* NbPd14Au (P4/mmm): r²SCAN Drude plasma frequency 3.91 eV, vF,rms 3.37 ×10⁵ m/s, interconnect figure of merit ρλ 12.8 ×10⁻¹⁶ Ω m², plasma frequency along the direction where it is lowest 3.31 eV, maximum plasma frequency 4.18 eV, ρ0λ along the best axis 11.9 ×10⁻¹⁶ Ω m²